First-principles data

Sc8Co2Ag (space group Imm2); r²SCAN; net magnetic moment: 0.00 μB/atom